Zn₂Au (space group Pnma) / r2SCAN meta-GGA / free-carrier plasma frequency: 7.69 eV / RMS Fermi velocity: 11.6 ×10⁵ m/s / interconnect figure of merit ρλ: 10.1 ×10⁻¹⁶ Ω m² / ω_p,min: 6.71 eV / ω_p,max: 8.59 eV / resistivity–mean free path product along the best axis: 8.69 ×10⁻¹⁶ Ω m²
Bi₇In₆Ba₄ (space group Im3̄m) / r2SCAN+rVV10 / free-carrier plasma frequency: 2.95 eV / RMS Fermi velocity: 6.67 ×10⁵ m/s / interconnect figure of merit ρλ: 41.5 ×10⁻¹⁶ Ω m²
Al₄Ag (space group Immm) / r2SCAN meta-GGA / free-carrier plasma frequency: 9.69 eV / RMS Fermi velocity: 13.3 ×10⁵ m/s / interconnect figure of merit ρλ: 7.21 ×10⁻¹⁶ Ω m² / ω_p,min: 8.79 eV / ω_p,max: 10.53 eV / resistivity–mean free path product along the best axis: 6.08 ×10⁻¹⁶ Ω m²
Zr₈La (space group I4/mmm) / r2SCAN meta-GGA / free-carrier plasma frequency: 3.76 eV / RMS Fermi velocity: 3.02 ×10⁵ m/s / interconnect figure of merit ρλ: 11.6 ×10⁻¹⁶ Ω m² / ω_p,min: 3.60 eV / ω_p,max: 4.06 eV / resistivity–mean free path product along the best axis: 10.1 ×10⁻¹⁶ Ω m²
Pt7Cu4 (space group P1) / r2SCAN meta-GGA / free-carrier plasma frequency: 2.60 eV / RMS Fermi velocity: 1.87 ×10⁵ m/s / interconnect figure of merit ρλ: 16.4 ×10⁻¹⁶ Ω m² / ω_p,min: 2.29 eV / ω_p,max: 2.85 eV / resistivity–mean free path product along the best axis: 14.5 ×10⁻¹⁶ Ω m²
Ir₄Rh (space group I4/m) / r2SCAN meta-GGA / free-carrier plasma frequency: 9.04 eV / RMS Fermi velocity: 6.73 ×10⁵ m/s / interconnect figure of merit ρλ: 4.32 ×10⁻¹⁶ Ω m² / ω_p,min: 8.96 eV / ω_p,max: 9.20 eV / resistivity–mean free path product along the best axis: 4.26 ×10⁻¹⁶ Ω m²
CuRhZrSc (space group F4̄3m) / r2SCAN meta-GGA / free-carrier plasma frequency: 4.52 eV / RMS Fermi velocity: 4.36 ×10⁵ m/s / interconnect figure of merit ρλ: 10.9 ×10⁻¹⁶ Ω m²
Y₈C₃OSe₃ (space group R3̄m) / r2SCAN meta-GGA / free-carrier plasma frequency: 2.72 eV / RMS Fermi velocity: 4.18 ×10⁵ m/s / interconnect figure of merit ρλ: 29.9 ×10⁻¹⁶ Ω m² / ω_p,min: 2.06 eV / ω_p,max: 3.00 eV / resistivity–mean free path product along the best axis: 24.7 ×10⁻¹⁶ Ω m²